Simulation summary

r²SCAN gives GaAl2As2Sb (P3m1) an elastic constant C13 of 32.31 GPa, an elastic constant C33 of 138.0 GPa, an elastic constant C44 of 35.05 GPa, a Poisson's ratio (Hill average) of 0.247, a Vickers hardness (empirical estimate) of 6.014 GPa and a longitudinal speed of sound in a polycrystal of 5.203 km/s.
GGA-PBEsol predicts that CuIn (P3m1) has a volume of 18 Å³ per atom.
GGA-PBE gives Pb4Zn2SeTe5 (Pm) (-2.4% biaxial strain in the (010) plane) (remark: doubtful) a mean electron effective mass of 0.38 electron masses.
GGA-PBE gives HfZrO4 (P-4m2) (+1.6% (001) biaxial strain) a volume of 12 Å³ per atom.
GGA-PBE gives Ga3Al2N2As3 (R3m) (-1.5% uniaxial strain along [0001]) a calculated band gap of 0.0 eV.
PET-OMat-S (machine-learned potential) gives SnSi5C6 (C2) (at 10 gigapascals) a volume of 11 Å³ per atom.
GGA-PBEsol gives TlLi2CuO2 (I4mm) a volume of 12 Å³ per atom.
revPBE predicts that LuAuGe (P63mc) ([11-20] axis strained uniaxially by -0.75%) (remark: doubtful) has a density of states within about 0.2 eV of the Fermi level of 0.147 states/eV per atom.
GGA-PBE gives MgHgF4 (Cmmm) (+1.6% (100) biaxial strain) a longest distance from Mg to its first shell of neighbours of 2.092 Å and a strain normal to the (100) plane of -0.909 %.
PW91 gives a nanosheet of WVSe2Te2 a density of states within about 0.2 eV of the Fermi level of 0.490 states/eV per atom.
r2SCAN+D3(BJ) predicts that In3GaSe2S2 (P3m1) (-1.5% biaxial strain in the (0001) plane) has a calculated band gap of 1.1 eV.
PBE+D3(BJ) predicts that Hf2ZrSe6 (P-3m1) (+0.8% (0001) biaxial strain) has an energy relative to the unstrained cell of 1.242 meV/atom and a mean in-plane stress, positive in tension of 1.067 GPa.